First-principles data

An O atom (neighbours Ga at 1.85 Å (which has 4 O), Zn at 1.89 Å (3 O), Zn at 1.98 Å (4 O); 3.93 Å from the defect) at an O vacancy (charge +2; the missing O was bonded to 2 Ga and 1 Zn; nearest metals Zn at 1.8 Å, Ga at 2.2 Å, Ga at 2.3 Å, Zn at 2.9 Å and Zn at 3.4 Å) in InGaZnO4 (amorphous) (1 eV broadening, energies calibrated against the measured ZnO peak) was studied in LAK with a full core hole on r²SCAN geometries (remark: such values missed their lab check; a learned potential made the glass), where its E_onset (O K-edge, σ = 0.25 Mb) equals 531.90 eV, its O K-edge absorption centroid position in the 528–548 eV window equals 538.38 eV, its energy of the 1st of 3 peaks in the oxygen K-edge X-ray absorption spectrum equals 532.9 eV, its position of the 2nd of 3 oxygen K-edge absorption peaks equals 535.7 eV and its E_peak (O K-edge absorption, peak 3 of 3) equals 541.2 eV.